Simulation summary

Q: What does ωB97M-V//ωB97X-D3(BJ) give for the fragmentation of gaseous SiH2(NSi2H6) into SiH2 and NSi2H6⁻ upon electron capture (remark: not checked against measurements)?
A: The 0 K thermochemical threshold energy is 0.62 eV.

Q: What does PBE0-D3(BJ)//ωB97X-D3(BJ) give for dissociative electron attachment to gas-phase HfCl2(OH)2 producing HfCl2(OH)⁻ and OH (remark: not checked against measurements)?
A: The 0 K thermochemical threshold energy is 4.62 eV.

Q: What does CCSD(T)//ωB97X-D3(BJ) give for the gas-phase dissociative electron attachment e⁻ + MgCl(NHMe) → MgCl + NHMe⁻ (remark: not checked against measurements)?
A: The 0 K thermochemical threshold energy is 2.77 eV.

Q: What does PBE0-D3(BJ)//ωB97X-D3(BJ) give for the gas-phase ion-pair formation e⁻ + PH2(NMe2) → PH(NMe2)⁺ + H⁻ + e⁻ (remark: not checked against measurements)?
A: The 0 K thermochemical threshold energy is 9.21 eV.